Computed values

## Fe4Bi2O9 (space group Pbam)
r²SCAN+U, with faces that a learned potential relaxed and DFT didn't results
energy of formation of a 5 nm nanocrystal based on surface slabs optimised with an ML potential instead of DFT: -1.479 eV/atom